{"formula": "Ta5Cr", "sg": "C2/m", "case": "+1% uniaxial strain along [001]", "xc": "GGA-PBEsol", "V/N [Å3/atom]": 16.7}